First-principles data

According to DFT (PBEsol), the (11$\bar{2}$0) rhombohedral LiInS$_{2}$ surface [R3m] (7.5 Å thick) has a mean nearest-neighbour distance of 2.451 Å, a slab thickness between the outermost nuclei of 6.436 Å and a min. internuclear distance of 2.407 Å.
At the DFT (PBE) level, the (010) surface of ZnWO4 [P2/c] (11.6 Å film) shows a mean nearest-neighbour distance of 1.877 Å, a slab thickness between the outermost nuclei of 10.22 Å and a min. internuclear distance of 1.801 Å.
According to DFT (PBEsol), the (10$\bar{1}$0) hexagonal WN surface [P6$_{3}$mc] (7.5 Å thick) has a mean nearest-neighbour distance of 1.972 Å, a slab thickness between the outermost nuclei of 5.926 Å and a min. internuclear distance of 1.918 Å.
At the DFT (PBEsol) level, the (100) surface of TaNbAsP [Imm2] (10.1 Å film) shows a mean nearest-neighbour distance of 2.488 Å, a slab thickness between the outermost nuclei of 8.723 Å and a min. internuclear distance of 2.365 Å.
According to DFT (PBEsol), the (11$\bar{2}$0) rhombohedral PbCdSSe surface [R3m] (8.2 Å thick) has a mean nearest-neighbour distance of 2.601 Å, a slab thickness between the outermost nuclei of 6.918 Å and a min. internuclear distance of 2.520 Å.
At the DFT (PBE) level, a slab model of the (110) surface of CoFe (about 12 Å thick, with titanium in place of the outermost iron) shows a mean nearest-neighbour distance of 2.433 Å, a separation of the outermost nuclei along the surface normal of 10.53 Å and a substituent–host nearest-neighbor distance in the film of 2.493 Å.
At the PBE+D3(BJ) level, a freestanding sheet of monoclinic HfSnS$_{4}$ [P2/m] (2 layers thick) shows a mean nearest-neighbour distance of 2.549 Å, a separation of the outermost nuclei along the surface normal of 8.770 Å and an average interlayer spacing of 5.828 Å.
According to DFT (PBEsol), the (11$\bar{2}$0) rhombohedral PtCoSi$_{4}$ surface [R$\bar{3}$m] (3.9 Å thick) has a mean nearest-neighbour distance of 2.281 Å, a slab thickness between the outermost nuclei of 1.981 Å and a min. internuclear distance of 2.237 Å.
According to DFT (PBEsol), a slab model of the (001) surface of NiSi (about 9 Å thick, with ruthenium in place of the outermost nickel) has a mean nearest-neighbour distance of 2.332 Å, a separation of the outermost nuclei along the surface normal of 7.660 Å and a substituent–host nearest-neighbor distance in the film of 2.351 Å.
According to DFT (PBEsol), the (10$\bar{1}$0) wurtzite HgTe surface (4.0 Å thick) has a mean nearest-neighbour distance of 2.753 Å, a slab thickness between the outermost nuclei of 2.087 Å and a min. internuclear distance of 2.753 Å.
At the DFT (PBEsol) level, a slab model of the (110) surface of ordered Mg$_{0.5}$Zn$_{0.5}$O (≈8-Å-thick layer, film plane {100} in the underlying cubic frame, outermost Zn exchanged for Sn) shows a mean nearest-neighbour distance of 2.105 Å, a separation of the outermost nuclei along the surface normal of 8.304 Å and a substituent–host nearest-neighbor distance in the film of 2.291 Å.
At the DFT (PBEsol) level, the (0 0 1) orthorhombic VS surface [Pnma] (8.6 Å thick) shows a mean nearest-neighbour distance of 2.264 Å, a slab thickness between the outermost nuclei of 7.485 Å and a min. internuclear distance of 2.201 Å.
According to DFT (r2SCAN), the (11$\bar{2}$0) trigonal NiCuAl$_{3}$ surface [P$\bar{3}$m1] (4.1 Å thick) has a mean nearest-neighbour distance of 2.424 Å, a slab thickness between the outermost nuclei of 2.209 Å and a min. internuclear distance of 2.394 Å.
According to DFT (PBE), the (11$\bar{2}$0) θ-TaN surface [P$\bar{6}$m2] (4.4 Å thick) has a mean nearest-neighbour distance of 2.118 Å, a slab thickness between the outermost nuclei of 2.787 Å and a min. internuclear distance of 2.072 Å.
According to DFT (PBE), the (11$\bar{2}$0) rhombohedral TeO$_{3}$ surface [R$\bar{3}$c] (10.1 Å thick) has a mean nearest-neighbour distance of 1.915 Å, a slab thickness between the outermost nuclei of 10.50 Å and a min. internuclear distance of 1.798 Å.
According to DFT (PBEsol), the (0001) surface of WPb2 [P6222] (7.6 Å film) has a mean nearest-neighbour distance of 2.874 Å, a slab thickness between the outermost nuclei of 5.515 Å and a min. internuclear distance of 2.712 Å.
According to DFT (PBEsol), the (001) surface of HfVO4 [P21/c] (5.1 Å film) has a mean nearest-neighbour distance of 1.820 Å, a slab thickness between the outermost nuclei of 4.057 Å and a min. internuclear distance of 1.731 Å.
At the DFT (PBEsol) level, a freestanding sheet of ScSb$_{2}$Se$_{4}$Br shows a mean nearest-neighbour distance of 2.629 Å, a separation of the outermost nuclei along the surface normal of 5.383 Å, a unit-cell parameter a of 3.895 Å, a unit-cell parameter b of 17.80 Å and an average bond length from Sc to its 6 closest atoms of 2.696 Å.
According to DFT (PBE), the (1 1 0) tetragonal ordered Cs$_{0.5}$K$_{0.5}$F surface [P4/mmm] (8.8 Å thick) has a mean nearest-neighbour distance of 2.778 Å, a slab thickness between the outermost nuclei of 6.184 Å and a min. internuclear distance of 2.624 Å.
At the DFT (PBEsol) level, the (0 1 0) monoclinic MgSb$_{2}$ surface [P2$_{1}$/m] (8.1 Å thick) shows a mean nearest-neighbour distance of 2.844 Å, a slab thickness between the outermost nuclei of 6.441 Å and a min. internuclear distance of 2.832 Å.
According to PBE+D3(BJ), a freestanding sheet of trigonal CuInP$_{2}$Se$_{6}$ [P$\bar{3}$1c] (1-layer slab) has a mean nearest-neighbour distance of 2.316 Å, a separation of the outermost nuclei along the surface normal of 3.427 Å and a unit-cell parameter a of 6.360 Å.
According to DFT (PBEsol), a freestanding sheet of ordered W$_{0.5}$Mo$_{0.5}$Te$_{1.75}$Se$_{0.25}$ has a mean nearest-neighbour distance of 2.661 Å, a separation of the outermost nuclei along the surface normal of 4.139 Å, a unit-cell parameter a of 6.766 Å, a unit-cell parameter b of 12.49 Å, an average bond length from Te to its 3 closest atoms of 2.751 Å and an average bond length from Se to its 3 closest atoms of 2.510 Å.
According to DFT (PBEsol), the (10$\bar{1}$0) rhombohedral BaCP$_{2}$ surface [R$\bar{3}$m] (9.0 Å thick) has a mean nearest-neighbour distance of 1.960 Å, a slab thickness between the outermost nuclei of 8.403 Å and a min. internuclear distance of 1.630 Å.
At the PBE+D3(BJ) level, a sheet of 4H-SnS2 [P63mc] (3 layers) shows a mean nearest-neighbour distance of 2.583 Å, a separation of the outermost nuclei along the surface normal of 14.66 Å and an average interlayer spacing of 5.845 Å.
According to DFT (PBE), the (0 1 0) orthorhombic W$_{2}$MoSi$_{6}$ surface [Fmmm] (11.8 Å thick) has a mean nearest-neighbour distance of 2.566 Å, a slab thickness between the outermost nuclei of 10.32 Å and a min. internuclear distance of 2.526 Å.
At the DFT (PBEsol) level, the (110) surface of HfPdAl [F-43m] (4.3 Å film) shows a mean nearest-neighbour distance of 2.543 Å, a slab thickness between the outermost nuclei of 2.089 Å and a min. internuclear distance of 2.517 Å.
According to rev-vdW-DF2, a sheet of Sn2SSe [P21/m] (1 layer) has a mean nearest-neighbour distance of 2.680 Å, a separation of the outermost nuclei along the surface normal of 8.457 Å, a unit-cell parameter a of 4.137 Å and a unit-cell parameter b of 4.374 Å.
According to DFT (PBE), the (0 0 1) tetragonal Sr$_{2}$MnO$_{4}$ surface [I4/mmm] (6.3 Å thick) (remark: not the ground state) has a mean nearest-neighbour distance of 2.126 Å, a slab thickness between the outermost nuclei of 3.885 Å and a min. internuclear distance of 1.918 Å.
At the DFT (r2SCAN) level, the (1 0 0) orthorhombic Ta$_{2}$W$_{2}$CN$_{3}$ surface [Imm2] (7.3 Å thick) shows a mean nearest-neighbour distance of 2.122 Å, a slab thickness between the outermost nuclei of 5.682 Å and a min. internuclear distance of 2.017 Å.
At the DFT (PBE) level, the (1 0 0) monoclinic CdSnO$_{3}$ surface [C2/m] (5.8 Å thick) shows a mean nearest-neighbour distance of 2.122 Å, a slab thickness between the outermost nuclei of 4.748 Å and a min. internuclear distance of 2.013 Å.
At the DFT (PBE) level, the (001) surface of beta-FeB [Pnma] (4.0 Å film) shows a mean nearest-neighbour distance of 1.866 Å, a slab thickness between the outermost nuclei of 2.849 Å and a min. internuclear distance of 1.671 Å.
According to DFT (PBEsol), the (0 1 0) monoclinic PtNiGe$_{2}$ surface [P2$_{1}$/c] (8.9 Å thick) has a mean nearest-neighbour distance of 2.395 Å, a slab thickness between the outermost nuclei of 7.902 Å and a min. internuclear distance of 2.315 Å.